First-principles data

- orthorhombic Ti2MnRh2AuAlGa (I212121, #24): TM (remark: doubtful: it includes the strain energy of another functional's geometry) heat of formation -0.66 eV per atom
- monoclinic Sc2AgGa2 (C2/m, #12), (0 1 0) surface, 4.2 Å film: DFT (LDA) electronic density of states near the Fermi level (within about 0.2 eV) 1.202 states/eV per atom
- hexagonal MgScGa (P63/mmc, #194), (10-10) surface, 4.1 Å film: optB88-vdW electronic density of states near the Fermi level (within about 0.2 eV) 1.338 states/eV per atom
- WMo3Se4Te4 (Cm): PET-OMat-S+D3(BJ) (machine-learned potential) (remark: without LO-TO splitting) highest Γ-point phonon frequency 317 cm^-1
- hexagonal MgMoN2 (P63/mmc, #194), Au on the Mo site (Au_Mo), 1 in 8: DD-RSH-CAM cell spin magnetic moment 1 Bohr magnetons, largest atomic spin magnetic moment 0.342 Bohr magnetons
- triclinic Ag8In2Sn (P-1, #2), neutral antisite Sn on the In sublattice (Sn_In), 33-atom cell: OFR2 electronic density of states near the Fermi level (within about 0.4 eV) 0.291 states/eV per atom
- hexagonal YIr6Ge3Si (P-6m2, #187), neutral interstitial Ir (Ir_i), 33-atom cell, from the pure elements: LAK (remark: doubtful: it includes the strain energy of another functional's geometry) ΔEf 4.85 eV
- CuGaW2O8 (C2/c), N substituting for O (next to 1 Cu and 2 W), 1 in 32: HISS (remark: doubtful) calculated maximum gap around the Fermi energy 1.128 eV
- hexagonal Zr2V3Ir (P63/mmc, #194), (10-10) surface, 4.4 Å film: DFT-PBEsol surface energy γ 2.53 J m-2
- orthorhombic Ga5N3SeS2 (Pmm2, #25): optB88-vdW (remark: doubtful: it includes the strain energy of another functional's geometry) heat of formation -0.65 eV per atom
- tetragonal La2ScTe2S2 (I4/mmm, #139), (1 0 0) surface, 9.5 Å film: DFT (LDA) (remark: doubtful: it includes the strain energy of another functional's geometry) surface energy γ 0.62 J m-2
- trigonal KMnSbI6 (P312, #149): DFT-HSE06 net spin moment 0.56 μ_B/atom
- NiAs-type TiSe (P63/mmc, #194), Sn on the Ti site (Sn_Ti), 1 in 18: DFT-HSE06 electronic density of states near the Fermi level (within about 0.4 eV) 0.454 states/eV per atom
- CaGa4O7 (C2/c), C substituting for Ga (site 2 of 2), 1 in 8: DFT-HSE06 substitutional energy 4.42 eV
- trigonal La3Au2Ag3 (P31m, #157): OFR2 electronic density of states near the Fermi level (within about 0.4 eV) 0.771 states/eV per atom
- tetragonal scheelite BiVO4 (I41/a, #88): DFT-HSE06 heat of formation -1.95 eV per atom
- NiCuAl2 (Fm-3m), Zn substituting for Al, 1 in 16: DFT-PBEsol lattice constant a 5.802 Å, average bond length at the dopant site (8 nearest neighbors) 2.530 Å, ΔV/V (per-atom volumes) -0.074 %
- NiCuS4 (C2/c): TM electronic density of states near the Fermi level (within about 0.4 eV) 0.512 states/eV per atom
- tetragonal ZrAuCu (I4mm, #107): DFT-PBEsol stiffness matrix element C13 132.0 GPa, stiffness matrix element C33 246.5 GPa, stiffness matrix element C44 59.41 GPa, Poisson's ratio (Voigt–Reuss–Hill average) 0.388
- monoclinic Zr3Nb4N7 (Cm, #8), neutral vacancy on the Zr sublattice (V_Zr) (site 2 of 3), 42-atom cell: DFT-r2SCAN average outward breathing displacement of the defect's nearest neighbours 0.088 Å, maximum host-atom displacement Δr_max 0.430 Å
- hexagonal TiPdIn (P63/mmc, #194): PET-OMAD-S (machine-learned potential) B0 136 GPa
- hexagonal Mn3ZnC2 (P63/mmc, #194), neutral vacancy on the Mn sublattice (V_Mn) (3-fold site), 48-atom cell: PBEsol+DMFT maximum PM-phase persistent d-shell moment 1.569 Bohr magnetons, largest unscreened (instantaneous) d-shell local moment 2.364 Bohr magnetons
- monoclinic ordered AlAs0.6Sb0.4 (Cm, #8): DFT-HSE06 cell volume per atom 25.3 A^3/atom
- α-Cu2As2O7, neutral vacancy on the O sublattice (V_O) (site 3 of 4), 44-atom cell, from the pure elements: r2SCAN+D3(BJ) (remark: not the ground state; doubtful: it includes the strain energy of another functional's geometry) ΔEf 2.02 eV
- monoclinic Sc3TaNb2C6 (C2/m, #12), neutral vacancy on the C sublattice (V_C) (site 2 of 2), 36-atom cell, from the pure elements: r2SCAN+SOC (remark: doubtful: it includes the strain energy of another functional's geometry) ΔEf 0.90 eV
- CaLaSi2, slab model of the (001) surface, about 13 Å thick (on the ordered crystal's own axes), with Ge for the outermost Si: DFT-HSE06 electronic density of states near the Fermi level (within about 0.2 eV) 0.366 states/eV per atom
- cubic Al4P3N (Pm-3m, #221): vdW-DF3-opt2 heat of formation -0.27 eV per atom
- hexagonal W6Co3NiAl6 (P-6, #174): DFT-r2SCAN crystallographic density Dx 10.87 g/cm^3, mean nearest-neighbor separation 2.583 Å, lattice constant a 6.984 Å, c 5.426 Å, mean separation ⟨d⟩ between cobalt and its 11 closest neighbors 2.614 Å, mean separation ⟨d⟩ between nickel and its 11 closest neighbors 2.629 Å
- tetragonal Pb3SnSe4 (I4/mmm, #139): r2SCAN+rVV10 calculated band gap 0.00 eV
- CrTiHfN3 (P3m1), neutral Hf vacancy, 24-atom cell: DFT (LDA) (remark: not the ground state) electronic density of states near the Fermi level (within about 0.4 eV) 0.463 states/eV per atom, spin polarization near the Fermi level 20.98 %, largest atomic spin magnetic moment 2.270 Bohr magnetons
- rhombohedral MnSnIn4S8 (R3m, #160): DFT-r2SCAN (remark: not the ground state) electronic density of states near the Fermi level (within about 0.4 eV) 0.128 states/eV per atom, spin polarization near the Fermi level 20.22 %, largest atomic spin magnetic moment 4.278 Bohr magnetons
- hexagonal TiNbSi (P-62m, #189): PET-MAD-S 1.6 (machine-learned potential) stiffness matrix element C44 99.89 GPa, Poisson's ratio (Voigt–Reuss–Hill average) 0.262, aggregate compressional wave velocity VP 7.002 km s⁻¹, transverse elastic wave velocity in the polycrystal 3.974 km s⁻¹, elastic-constant Debye temperature TD 523.4 K